DFT results

antiperovskite Sc3AlC (Pm-3m), (210) surface plane | PBEsol | surface energy per unit area 2.02 J/m²